Computed values

1. c-silicon, tellurium–vacancy pair (Te_Si–Va_Si), charge +1, spin 1/2, about Cs symmetry, nucleus: Si with 4 Si at 2.36 Å, 3.81 Å from the atom with the most spin: HSE06 atomic spin population (Voronoi partitioning) 0.036 electrons, s-projected spin magnetization within the atom's PAW sphere 0.003 electrons, atomic p spin population ρp (PAW sphere) 0.014 electrons, integrated d spin density inside the atomic PAW sphere 0.001 electrons